Calculated properties

At the r2SCAN meta-GGA level, an O atom (bonded to 4 Ga; 2.74 Å from the defect) at an O vacancy holding two H (charge +2; as one H on metal and a hydroxyl; the missing O was bonded to 3 Ga; nearest metals Ga at 1.8 Å, Ga at 1.9 Å, Ga at 2.2 Å, Ga at 2.8 Å and Ga at 2.9 Å) in amorphous form of Ga2O3 (remark: not checked against measurements; a learned potential made the glass; without the cell's charged background, about 0.2 eV higher per unit of positive charge; with the core hole its sign may differ) shows an initial-state oxygen 1s core-electron binding energy minus its mean value in the film without defects of 0.16 eV and a change in the atom's initial-state O 1s binding energy on introducing the defect of 0.12 eV.
According to r2SCAN meta-GGA, an O atom (bonded to 2 In and 1 Ga; to 3 In and 1 Ga without the defect; 2.60 Å from the defect) at an O vacancy (charge +2; the missing O was bonded to 1 In, 1 Ga and 1 Zn; nearest metals Ga at 2.1 Å, In at 2.5 Å, Zn at 2.5 Å, In at 3.3 Å and Ga at 3.4 Å) in reduced-density amorphous InGaZnO4 (ρ = 4.75 g cm⁻³) (remark: not checked against measurements; a learned potential made the glass; without the cell's charged background, about 0.2 eV higher per unit of positive charge; with the core hole its sign may differ) has an initial-state oxygen 1s core-electron binding energy minus its mean value in the film without defects of -0.16 eV and a change in the atom's initial-state O 1s binding energy on introducing the defect of 0.09 eV.
At the r2SCAN meta-GGA level, an O atom (bonded to 2 Ga; to 3 Ga without the defect; 3.10 Å from the defect) at an O vacancy (charge +2; the missing O was bonded to 2 Ga and 1 Zn; nearest metals Zn at 2.1 Å, Ga at 2.7 Å, Ga at 2.9 Å, Ga at 3.3 Å and Ga at 3.3 Å) in amorphous In-Ga-Zn-O (In:Ga:Zn = 1:2:1) (remark: not checked against measurements; a learned potential made the glass; includes a lasting rearrangement of the glass; without the cell's charged background, about 0.2 eV higher per unit of positive charge; with the core hole its sign may differ) shows an initial-state oxygen 1s core-electron binding energy minus its mean value in the film without defects of 0.14 eV and a change in the atom's initial-state O 1s binding energy on introducing the defect of 0.36 eV.
At the r2SCAN meta-GGA level, an O atom (bonded to 2 In and 1 Ga; 3.54 Å from the defect) at an O vacancy (charge 0; the missing O was bonded to 1 In and 2 Ga; nearest metals Ga at 2.0 Å, In at 2.1 Å, Ga at 2.3 Å, In at 2.4 Å and In at 3.2 Å) in amorphous InGaO_x (In/Ga = 2/1) (remark: not checked against measurements; a learned potential made the glass; with the core hole its sign may differ) shows an initial-state oxygen 1s core-electron binding energy minus its mean value in the film without defects of -0.11 eV and a change in the atom's initial-state O 1s binding energy on introducing the defect of -0.18 eV.
At the r2SCAN meta-GGA level, an O atom (bonded to 1 In, 1 Ga and 1 Zn; 2.52 Å from the defect) at an O vacancy (charge 0; the missing O was bonded to 2 In, 1 Ga and 1 Zn; nearest metals In at 1.7 Å, Zn at 1.9 Å, In at 2.5 Å, Ga at 2.6 Å and Zn at 3.5 Å) in amorphous In-Ga-Zn-O (In:Ga:Zn = 4:2:3) (remark: not checked against measurements; a learned potential made the glass; it may ionize in a larger cell; with the core hole its sign may differ) shows an initial-state oxygen 1s core-electron binding energy minus its mean value in the film without defects of -0.06 eV and a change in the atom's initial-state O 1s binding energy on introducing the defect of 0.26 eV.
According to r2SCAN meta-GGA, an O atom (bonded to 4 In; 3.38 Å from the defect) at an O vacancy (charge +2; the missing O was bonded to 3 In and 1 Ga; nearest metals In at 2.2 Å, In at 2.4 Å, Ga at 2.6 Å, In at 2.8 Å and In at 3.8 Å) in amorphous In-Ga-Zn oxide (In:Ga:Zn = 4:1:1) (remark: not checked against measurements; a learned potential made the glass; without the cell's charged background, about 0.2 eV higher per unit of positive charge; with the core hole its sign may differ) has an initial-state oxygen 1s core-electron binding energy minus its mean value in the film without defects of 0.23 eV and a change in the atom's initial-state O 1s binding energy on introducing the defect of 0.20 eV.
At the r2SCAN meta-GGA level, an O atom (bonded to 1 In and 2 Ga; to 3 Ga without the defect; 2.89 Å from the defect) at an O vacancy holding one H (charge -1; as H on metal; the missing O was bonded to 1 In and 2 Ga; nearest metals Ga at 1.8 Å, Ga at 2.0 Å, Ga at 2.8 Å, In at 3.0 Å and Zn at 3.3 Å) in amorphous In-Ga-Zn-O (In:Ga:Zn = 1:3:2) (remark: not checked against measurements; a learned potential made the glass; metals trap two of the electrons, and in HSE06 such forms are almost never as stable as charge +1; includes a lasting rearrangement of the glass; without the cell's charged background, about 0.2 eV higher per unit of positive charge; with the core hole its sign may differ) shows an initial-state oxygen 1s core-electron binding energy minus its mean value in the film without defects of 0.33 eV and a change in the atom's initial-state O 1s binding energy on introducing the defect of -0.41 eV.
At the r2SCAN meta-GGA level, an O atom (bonded to 2 Ga and 1 Zn; 2.77 Å from the defect) at an O vacancy (charge 0; the missing O was bonded to 1 Ga and 2 Zn; nearest metals Ga at 1.5 Å, Zn at 1.6 Å, Zn at 2.0 Å, Zn at 3.5 Å and Zn at 3.6 Å) in amorphous In-Ga-Zn-O (In:Ga:Zn = 1:1:2) (remark: not checked against measurements; a learned potential made the glass; with the core hole its sign may differ) shows an initial-state oxygen 1s core-electron binding energy minus its mean value in the film without defects of 0.08 eV and a change in the atom's initial-state O 1s binding energy on introducing the defect of 0.02 eV.
According to r2SCAN meta-GGA, an O atom (bonded to 1 Ga and 2 Zn; 3.97 Å from the defect) at an O vacancy holding one H (charge +1; as H on metal; the missing O was bonded to 1 In and 3 Zn; nearest metals Zn at 1.7 Å, Zn at 1.9 Å, In at 2.2 Å, Zn at 2.5 Å and Ga at 3.6 Å) in amorphous In-Ga-Zn oxide (In:Ga:Zn = 1:1:4) (remark: not checked against measurements; a learned potential made the glass; without the cell's charged background, about 0.2 eV higher per unit of positive charge; with the core hole its sign may differ) has an initial-state oxygen 1s core-electron binding energy minus its mean value in the film without defects of -0.41 eV and a change in the atom's initial-state O 1s binding energy on introducing the defect of 0.07 eV.
According to r2SCAN meta-GGA, an O atom (bonded to 2 In and 1 Ga; 3.55 Å from the defect) at interstitial H (charge -1; as a hydroxyl; nearest metals Zn at 2.5 Å, In at 2.6 Å, In at 2.6 Å, Zn at 2.9 Å and Ga at 3.0 Å) in amorphous In-Ga-Zn-O (In:Ga:Zn = 2:2:1) (remark: not checked against measurements; a learned potential made the glass; metals trap two of the electrons, and in HSE06 such forms are almost never as stable as charge +1; includes a lasting rearrangement of the glass; without the cell's charged background, about 0.2 eV higher per unit of positive charge; with the core hole its sign may differ) has an initial-state oxygen 1s core-electron binding energy minus its mean value in the film without defects of -0.38 eV and a change in the atom's initial-state O 1s binding energy on introducing the defect of -0.12 eV.
According to r2SCAN meta-GGA, an O atom (bonded to 2 In, 1 Ga and 1 Zn; 3.72 Å from the defect) at interstitial H (charge +1; as a hydroxyl; nearest metals In at 2.5 Å, In at 2.7 Å, In at 2.7 Å, In at 2.9 Å and Ga at 2.9 Å) in amorphous In-Ga-Zn oxide (In:Ga:Zn = 3:2:1) (remark: not checked against measurements; a learned potential made the glass; without the cell's charged background, about 0.2 eV higher per unit of positive charge; with the core hole its sign may differ) has an initial-state oxygen 1s core-electron binding energy minus its mean value in the film without defects of 0.47 eV and a change in the atom's initial-state O 1s binding energy on introducing the defect of 0.09 eV.
According to r2SCAN meta-GGA, an O atom (bonded to 2 In and 2 Zn; 3.30 Å from the defect) at interstitial H (charge +1; as a hydroxyl; nearest metals Zn at 2.4 Å, Zn at 2.5 Å, Zn at 2.5 Å, Zn at 2.5 Å and In at 2.6 Å) in amorphous In-Zn oxide (In:Zn = 1:3) (remark: not checked against measurements; a learned potential made the glass; without the cell's charged background, about 0.2 eV higher per unit of positive charge; with the core hole its sign may differ) has an initial-state oxygen 1s core-electron binding energy minus its mean value in the film without defects of 0.29 eV and a change in the atom's initial-state O 1s binding energy on introducing the defect of -0.16 eV.